DFT results

compound	space group	case	theory	calculated band gap [eV]
tetragonal As2Co5Y2	No. 123	at the lattice parameters of Y2Co5P2	DFT-HSE06	0.00